RuFeCoGa (space group P-42m, tetragonal) was studied in DFT (LDA), where its density of electronic states g(E) within roughly 0.4 eV on either side of the Fermi level equals 0.764 states/eV per atom, its DOS spin polarization near E_F equals 11.68 % and its largest on-site spin moment equals 2.723 Bohr magnetons.

Within DFT-r2SCAN, Zr3NbAl2C2 (space group P-3m1, trigonal) (P-3m1 ordering, 17% unlike pairs) is found to have a density of electronic states g(E) within roughly 0.4 eV on either side of the Fermi level of 0.355 states/eV per atom and an E − E(P3m1 ordering) of -0.170 meV atom⁻¹.

Within DFT-r2SCAN, Hf3O (space group R32) is found to have a density of electronic states g(E) within roughly 0.4 eV on either side of the Fermi level of 0.448 states/eV per atom.

Within DFT-PBEsol, Zr5CrN6 (space group C2/m, monoclinic) (remark: not the ground state) is found to have a density of electronic states g(E) within roughly 0.4 eV on either side of the Fermi level of 0.383 states/eV per atom, a DOS spin polarization near E_F of 10.67 %, a G_VRH of 150.1 GPa, a modulus of elasticity (Hill average) of 378.3 GPa, a largest on-site spin moment of 2.182 Bohr magnetons and a polycrystalline Poisson's ratio ν (Hill average) of 0.260.